[r²SCAN+rVV10 with HSE06 band edges] SiSe2 (P21/c), interstitial Se, in the growth that favours it most: midgap formation energy = 0.79 eV
[r²SCAN with HSE06 band edges] A-type yttria (P-3m1), S-for-O substitution, Wyckoff 1a (0, 0, 0), at the chemical potential limit that most favors the defect (remark: further charges may be stable): midgap formation energy = 1.29 eV
[r²SCAN with HSE06 band edges] B2CS (I-42d), B vacancy defect, in the growth regime where the defect forms most readily: midgap formation energy = 2.79 eV
[r²SCAN+rVV10 with HSE06 band edges] Ba2TiS4 (P21/m), native Ba interstitial, in the growth regime where the defect forms most readily (remark: further charges may be stable): midgap formation energy = 2.61 eV
[r²SCAN with HSE06 band edges] IrSbTe (P213), F-for-Te substitution, in the growth regime where the defect forms most readily (remark: further charges may be stable): midgap formation energy = 2.13 eV
[r²SCAN+rVV10 with HSE06 band edges] Cd3BeTe4 (I-42m), Al on Be's site, in the growth that favours it most: midgap formation energy = 0.00 eV
[r²SCAN with HSE06 band edges] ordered BeGe0.5Si0.5As2 (I-4), O-for-As substitution, in the growth regime where the defect forms most readily: midgap formation energy = 3.65 eV
[r²SCAN with HSE06 band edges] Ca2SiB2O7 (P-421m), N-for-O substitution, 8f site at (0.08, 0.18, 0.81), most favorable growth conditions for the defect: midgap formation energy = 1.45 eV